TaNiPt (space group C2/m) (at 6 GPa) was studied in TM (remark: doubtful: the average over energy may be far from the value at the Fermi level itself, and can even change the other way), where its density of states within about 0.4 eV of the Fermi energy equals 0.471 states/eV per atom.

CuIn6Sb2 (space group No. 174) was studied in PBEsol, where its density of states within about 0.4 eV of the Fermi energy equals 0.446 states/eV per atom and its ΔE relative to the P-62m ordered structure (50% unlike pairs) equals 26.16 meV per atom.

L21 VRu2Ga was studied in r2SCAN, where its density of states within about 0.4 eV of the Fermi energy equals 0.241 states/eV per atom.

Within rev-vdW-DF2, HfZr3STe7 (space group No. 156) (at 1.5 GPa) is found to have a density of states within about 0.4 eV of the Fermi energy of 0.348 states/eV per atom.

Within LAK, HfTi2PdNi3Sb4 (space group Pm) is found to have a density of states within about 0.4 eV of the Fermi energy of 0.407 states/eV per atom.

Fe2Co3Ga (space group P-3m1) (+3% biaxial strain in the (0001) plane) was studied in TM, where its density of states within about 0.4 eV of the Fermi energy equals 0.388 states/eV per atom, its spin polarization near the Fermi level equals -6.96 % and its maximum spin magnetic moment on a single atom equals 2.874 μB.

Mg2Sc2Pd3Pt9 (space group No. 8) (Cm order with 42% unlike pairs) was studied in optB88-vdW, where its density of states within about 0.4 eV of the Fermi energy equals 0.776 states/eV per atom.

Zr6AlGa2N3 (space group C2/m) was studied in r2SCAN, where its density of states within about 0.4 eV of the Fermi energy equals 0.360 states/eV per atom.

Within PBEsol, NbWMn2 (space group No. 123) (P4/mmm order with 67% unlike pairs) is found to have a density of states within about 0.4 eV of the Fermi energy of 1.242 states/eV per atom, an isotropic shear modulus μ (Hill approximation) of 93.13 GPa, an E_VRH of 251.2 GPa, a highest Gamma-point phonon wavenumber of the calculated cell of 282.3 cm-1, an energy relative to the Fm-3m ordering of 2.155 meV per atom and a polycrystalline Poisson's ratio ν (Hill average) of 0.349.

Pd3Se4 (space group No. 227) (on the lattice of Mn3Se4) was studied in LDA, where its density of states within about 0.4 eV of the Fermi energy equals 0.553 states/eV per atom.

Within r2SCAN, TaNbAu6Zn4 (space group No. 123) (at 5 GPa) is found to have a density of states within about 0.4 eV of the Fermi energy of 0.380 states/eV per atom.

Within SCAN, Ni5Cu3In4 (space group No. 156) (at 16 GPa) is found to have a density of states within about 0.4 eV of the Fermi energy of 0.481 states/eV per atom.

In2PAs (space group No. 156) was studied in r2SCAN, where its density of states within about 0.4 eV of the Fermi energy equals 0.333 states/eV per atom and its ΔE relative to the P-3m1 ordered structure (12% unlike pairs) equals 0.415 meV per atom.

RhIn3 (space group No. 136) (at 4 GPa) was studied in PBEsol, where its density of states within about 0.4 eV of the Fermi energy equals 0.279 states/eV per atom.

Within TPSS, YPd2Bi (space group No. 221) (remark: doubtful) is found to have a density of states within about 0.4 eV of the Fermi energy of 0.365 states/eV per atom.

TaNb2MoS8 (space group No. 25) was studied in LDA+SOC, where its density of states within about 0.4 eV of the Fermi energy equals 0.587 states/eV per atom.

Li2MgNi3H9 (space group No. 164) was studied in vdW-DF-C09, where its density of states within about 0.4 eV of the Fermi energy equals 0.136 states/eV per atom.

Within PBEsol, Ti3VO8 (space group No. 71) (+1.5% biaxial strain in the (100) plane) is found to have a density of states within about 0.4 eV of the Fermi energy of 0.317 states/eV per atom, a spin polarization near the Fermi level of 76.80 %, a maximum spin magnetic moment on a single atom of 0.823 μB, a ΔE vs. the undeformed cell of 4.885 meV per atom and an average of the two in-plane principal stresses (tension taken as positive) of 5.324 GPa.

Mn3Pd5 (space group P4/mmm) (spins ferromagnetic) was studied in BEEF-vdW, where its density of states within about 0.4 eV of the Fermi energy equals 0.487 states/eV per atom, its spin polarization near the Fermi level equals -22.95 % and its maximum spin magnetic moment on a single atom equals 3.966 μB. As measured, Mn3Pd5 (orthorhombic, Cmmm) has an ordered moment of 3.4 μB (powder, for Mn, other of two inequivalent Mn sites, neutron diffraction).

Within SCAN+rVV10, Ti3Ni4Ge4 (space group Immm) (at 9 GPa) (remark: doubtful: the average over energy may be far from the value at the Fermi level itself, and can even change the other way) is found to have a density of states within about 0.4 eV of the Fermi energy of 0.510 states/eV per atom.

Within LDA, HfTa2Pt2S10 (space group No. 12) (+4.5% biaxial strain in the (001) plane, other dimensions held) is found to have a density of states within about 0.4 eV of the Fermi energy of 0.350 states/eV per atom.

PtNiSi2 (space group Pm) (+0.8% biaxial strain in the (001) plane) was studied in AM05, where its density of states within about 0.4 eV of the Fermi energy equals 0.285 states/eV per atom.

ReMo3S8 (space group No. 44) was studied in r2SCAN-L, where its density of states within about 0.4 eV of the Fermi energy equals 0.273 states/eV per atom.

Within AM05, Nb3GaC2 (space group No. 194) is found to have a density of states within about 0.4 eV of the Fermi energy of 0.311 states/eV per atom.

Within r2SCAN, AuPAs (space group No. 198) is found to have a density of states within about 0.4 eV of the Fermi energy of 0.417 states/eV per atom, an isotropic shear modulus μ (Hill approximation) of 37.30 GPa, an E_VRH of 100.5 GPa, a c11 of 169.5 GPa, a c12 of 80.64 GPa and a c44 of 33.18 GPa.

Within rVV10, HfZr2S2Te3Se (space group No. 8) (Cm order with 38% unlike pairs) is found to have a density of states within about 0.4 eV of the Fermi energy of 0.276 states/eV per atom and a ΔE relative to the Cm ordered structure (44% unlike pairs) of -9.599 meV per atom.

Within SCAN, Y8P4TeSe3 (space group No. 44) is found to have a density of states within about 0.4 eV of the Fermi energy of 0.354 states/eV per atom.

Ta3HfO8 (space group No. 47) was studied in PBEsol (remark: doubtful: the cell isn't fully relaxed), where its density of states within about 0.4 eV of the Fermi energy equals 0.883 states/eV per atom and its energy relative to the I4/mmm ordering equals 0.671 meV per atom.

Cu4Ge2SeSTe4 (space group No. 8) was studied in MS-B86bl, where its density of states within about 0.4 eV of the Fermi energy equals 0.291 states/eV per atom.

Within r2SCAN, Cu5AuAg2In6Sn2 (space group Fmm2) (+1.2% biaxial strain in the (010) plane) (remark: doubtful) is found to have a density of states within about 0.4 eV of the Fermi energy of 0.292 states/eV per atom and a ΔE vs. the undeformed cell of 1.526 meV per atom.

Within HSE06, W3C (space group Pnma) is found to have a density of states within about 0.4 eV of the Fermi energy of 0.282 states/eV per atom.

Within LDA, URu4B (space group No. 191) is found to have a density of states within about 0.4 eV of the Fermi energy of 1.491 states/eV per atom, a spin polarization near the Fermi level of 8.71 % and a maximum spin magnetic moment on a single atom of 1.140 μB.